r²SCAN+rVV10 predicts that magnesium- and silicon-codoped wurtzite AlN, with 8.33% and 8.33% of cation sites occupied, respectively ((0001) film, -2% biaxial strain, Al$_{40}$Mg$_{4}$Si$_{4}$N$_{48}$ SQS cell, homogeneous polarization switching via the h-BN-like structure) (remark: this method missed its lab check; real films switch at far lower fields) has an intrinsic coercive field from the maximum slope of the switching path, forward of 46.2 MV/cm and an E$_{c}$ (intrinsic, max. path slope, backward) of 46.0 MV/cm.
r²SCAN+rVV10 predicts that polar orthorhombic (Pca21) ZrO2 with Y on 3.12% of the cation sites, Gd on 3.12% of the cation sites and compensating vacancies on 1.56% of the O sites (stress-free, one quasi-random Zr30YGdO63 cell, uniform polarization reversal with oxygen crossing the cation planes, through Pbcm) (remark: this method missed its lab check; real films switch at far lower fields) has an intrinsic coercive field from the maximum slope of the switching path, forward of 15.0 MV/cm and an E$_{c}$ (intrinsic, max. path slope, backward) of 14.0 MV/cm.
r2SCAN gives polar o-ZrO$_{2}$ with 12.5% of the cations replaced by Ce ((111) epitaxial film, biaxial strain of 0%, alloy modelled by one Zr$_{28}$Ce$_{4}$O$_{64}$ SQS, spatially uniform switching via a tetragonal structure) (remark: the same calculation in r2SCAN+rVV10 missed its lab check; real films switch at far lower fields) an intrinsic coercive field from the maximum slope of the switching path, forward of 7.2 MV/cm and an E$_{c}$ (intrinsic, max. path slope, backward) of 6.5 MV/cm.
r2SCAN predicts that calcium- and zirconium-codoped wurtzite GaN, with 16.7% and 16.7% of cation sites occupied, respectively ((0001) film, 0% biaxial strain, Ga$_{32}$Ca$_{8}$Zr$_{8}$N$_{48}$ SQS cell, homogeneous polarization switching via the h-BN-like structure) (remark: the same calculation in r2SCAN+rVV10 missed its lab check; real films switch at far lower fields) has an intrinsic coercive field from the maximum slope of the switching path, forward of 27.1 MV/cm and an E$_{c}$ (intrinsic, max. path slope, backward) of 27.6 MV/cm.
LDA predicts that wurtzite Zn0.67Mg0.33O with S on 8.33% of the anion sites (stress-free, one quasi-random Zn32Mg16O44S4 cell, uniform polarization reversal through the layered hexagonal structure) (remark: the same calculation in r2SCAN+rVV10 missed its lab check; real films switch at far lower fields) has an intrinsic coercive field from the maximum slope of the switching path, forward of 15.8 MV/cm and an E$_{c}$ (intrinsic, max. path slope, backward) of 14.4 MV/cm.
r2SCAN predicts that polar orthorhombic (Pca21) Hf0.5Zr0.5O2 with La on 6.25% of the cation sites and Ta on 6.25% of the cation sites ((001) film at +2% biaxial strain, one quasi-random Hf14Zr14La2Ta2O64 cell, uniform polarization reversal with oxygen crossing the cation planes, through Pbcm) (remark: the same calculation in r2SCAN+rVV10 missed its lab check; real films switch at far lower fields) has an intrinsic coercive field from the maximum slope of the switching path, forward of 16.4 MV/cm and an E$_{c}$ (intrinsic, max. path slope, backward) of 16.0 MV/cm.
r²SCAN+rVV10 predicts that wurtzite AlN with Dy on 25% of the cation sites (stress-free, one quasi-random Al36Dy12N48 cell, uniform polarization reversal through the layered hexagonal structure) (remark: this method missed its lab check; real films switch at far lower fields) has an intrinsic coercive field from the maximum slope of the switching path, forward of 28.4 MV/cm and an E$_{c}$ (intrinsic, max. path slope, backward) of 26.0 MV/cm.
r²SCAN+rVV10 predicts that HfO$_{2}$ (polar orthorhombic, No. 29) doped with La and Nb on 6.25% and 6.25% of the cation sites respectively (-2% biaxially strained (001) film, disorder represented by a single Hf$_{28}$La$_{2}$Nb$_{2}$O$_{64}$ SQS, concerted polarization flip via Pbcm as the oxygens pass between cations from one side of their plane to the other) (remark: this method missed its lab check; real films switch at far lower fields) has an intrinsic coercive field from the maximum slope of the switching path, forward of 17.1 MV/cm and an E$_{c}$ (intrinsic, max. path slope, backward) of 15.3 MV/cm.